{"formula": "[Pt(OH)2(H2O)4]2+ in water", "case": "octahedral, spin multiplicity 1", "xc": "B3LYP-D4/C-PCM with no outer waters", "Pt–OH bond length [Å]": 1.951, "shortest bond distance between platinum and an aqua ligand [Å]": 2.020, "largest Pt–O_w bond distance [Å]": 2.101}